Simulation summary

LaPd4Au (F-43m) by r2SCAN → absorption of a small sphere in water (400 to 700 nm) 14 μm²/μm³, absorption of a small sphere in water (700 to 1350 nm) 6.0 μm²/μm³
U$_6$O$_{11}$ (Cm, #8) by HSE06 → calculated band gap 0.6 eV
Tl3AgTe2Se6 (C2/m) by r2SCAN+rVV10 → nearest neighbours (Te–Se) 2.79 Å, nearest neighbours (Ag–Se) 2.80 Å, nearest neighbours (Tl–Se) 3.15 Å
Fr$_5$Pt$_3$N$_3$ (P$\bar{6}$2m, #189) by HSE06 → calculated band gap with spin-orbit coupling 0.00 eV
K$_3$Cu$_2$PdBr$_9$ (P$\bar{3}$m1, #164) by r2SCAN+U+rVV10 → resistivity times mean free path along worst axis 58.1 ×10⁻¹⁶ Ω m²
La2Ti2O7 (Cmc21) by GW (G0W0@r2SCAN) → calculated least direct gap 4.94 eV, quasiparticle weight at valence top 0.75, quasiparticle weight at conduction bottom 0.76, calculated band gap with spin-orbit coupling 4.79 eV, calculated least direct gap with spin-orbit coupling 4.92 eV; vs expt.: La2Ti2O7 (monoclinic perovskite, P21): band gap = 3.8 eV
Eu$_2$Pt$_3$Si$_5$ (Ibam, #72) by r2SCAN → unscreened plasma energy of free electrons 2.43 eV, least unscreened plasma energy over polarisations 2.07 eV, lowest plasmon 17.21 eV, plasmonic quality −ε1/ε2 at 633 nm 0.01, sunlight absorbed by an opaque piece 46 %, daylight through a 10 nm film 34 %
MgPd$_6$Pt$_5$ (Cmmm, #65) by r2SCAN → absorption of a small sphere in water (400 to 700 nm) 14 μm²/μm³, absorption of a small sphere in water (700 to 1350 nm) 2.5 μm²/μm³
YCuAg$_2$ (Cmcm, #63) by r2SCAN → states at the Fermi level 0.48 per eV per atom
Sc$_5$Zr$_3$ (Pmm2, #25) by r2SCAN → states at the Fermi level per eV per atom of its element (Sc 3d) 0.78, states at the Fermi level per eV per atom of its element (Zr 4d) 0.86
La$_3$Co$_7$Pt$_2$ (R$\bar{3}$m, #166) by r2SCAN → states at the Fermi level per eV per atom of its element (La 5d) 0.24, states at the Fermi level per eV per atom of its element (La 4f) 0.042, states at the Fermi level per eV per atom of its element (Co 3d) 0.32, states at the Fermi level per eV per atom of its element (Pt 5d) 0.096
Cu$_2$CdSiSe$_3$S (Cm, #8) by r2SCAN → energy above hull 7 meV/atom, cohesive energy 3.52 eV/atom, density 5.18 g/cm³
Ag$_2$S$_2$O$_7$ (P$\bar{1}$, #2) by r2SCAN → formation energy -1.1 eV per atom
MgHfPd$_2$Bi$_2$ (I$\bar{4}$2d, #122) by HSE06 → calculated band gap 0.0 eV
CaScSn$_2$ (Amm2, #38) by r2SCAN → interband ε2 (3 eV) 14, interband ε2 (5 eV) 8.9
Ba$_3$Zn$_4$Ge$_2$ (C2/m, #12) by r2SCAN → formation energy -0.4 eV per atom